[r²SCAN+rVV10 with HSE06 band edges] monolayer BiOCl contacted by NbC (100) (remark: this method failed a lab check: a barrier's change between two contacts, against spectra): Schottky barrier to the valence band = 3.96 eV
[r²SCAN with HSE06 band edges] film of crystalline HfMoC2 on HfO2, with 2 O/nm² at the interface (remark: a learned potential made the glass; doubtful): Schottky barrier to the valence band = 4.089 eV
[r²SCAN with HSE06 band edges] film of crystalline Ti3Mo on Al2O3, with 7 O/nm² at the interface (remark: a learned potential made the glass; doubtful): Schottky barrier to the valence band = 4.356 eV
[r²SCAN with HSE06 band edges] film of largely disordered BaRe on HfO2, with 4.5 O/nm² at the interface (remark: a learned potential made the glass; doubtful): Schottky barrier to the valence band = 4.518 eV
[r²SCAN with HSE06 band edges] crystalline V3Zr on amorphous HfO2 with 2 O/nm² between them (remark: a learned potential made the glass; doubtful): Schottky barrier to the valence band = 4.406 eV
[r²SCAN with HSE06 band edges] film of crystalline Rh3Ni on Al2O3, with 7 O/nm² at the interface (remark: a learned potential made the glass; doubtful): Schottky barrier to the valence band = 2.059 eV
[r²SCAN with HSE06 band edges] film of Tl3Ni on Al2O3 (remark: a learned potential made the glass; doubtful): Schottky barrier to the valence band = 4.50 eV
[r²SCAN with HSE06 band edges] film of IrMo on SiO2 (remark: a learned potential made the glass; doubtful): Schottky barrier to the valence band = 4.875 eV
[r²SCAN with hybrid band edges] amorphous Nb0.6Zr0.4O2.3 on GaN (remark: a learned potential made the glass): Ev(GaN) - Ev(Nb0.6Zr0.4O2.3) = 1.307 eV
[r²SCAN with HSE06 band edges] film of crystalline Pd3Al on ZrO2, with 7 O/nm² at the interface (remark: a learned potential made the glass; doubtful): Schottky barrier to the valence band = 2.388 eV
[r²SCAN with HSE06 band edges] IrOs on amorphous ZrO2 (remark: a learned potential made the glass; doubtful): Schottky barrier to the valence band = 3.25 eV
[r²SCAN with HSE06 band edges] film of Ga3Co on Al2O3 (remark: a learned potential made the glass; doubtful): Schottky barrier to the valence band = 4.24 eV
[r²SCAN with hybrid band edges] 4H-SiC channel with a Sr0.7Tb0.3O1.15 dielectric (remark: a learned potential made the glass; 4f levels left out): Ev(4H-SiC) - Ev(Sr0.7Tb0.3O1.15) = 1.896 eV
[r²SCAN+rVV10 with HSE06 band edges] monolayer BiOBr contacted by Fe (110) (remark: this method failed a lab check: a barrier's change between two contacts, against spectra): Schottky barrier to the valence band = 3.641 eV
[r²SCAN with hybrid band edges] GaN channel with a Ti0.7Y0.3O1.85 dielectric (remark: a learned potential made the glass): Ev(GaN) - Ev(Ti0.7Y0.3O1.85) = 0.897 eV
[r²SCAN with hybrid band edges] GaN channel with a MgSiO3 dielectric (remark: a learned potential made the glass): Ev(GaN) - Ev(MgSiO3) = 1.794 eV